r²SCAN gives Bi7Ga16WS32 (space group I4) (remark: the magnetic order is undecided) a magnetization M of 0.05 μ_B/atom.
r²SCAN predicts that KScSe2 (space group R-3m) has a magnetization M of 0.00 μ_B/atom.
r2SCAN+rVV10 predicts that Pu2PCl2 (space group R-3m) has a magnetization M of 0.00 μ_B/atom.
HSE06 predicts that Li3TaO4 (lithium orthotantalate) (space group P2/c) has a magnetization M of 0.00 μ_B/atom.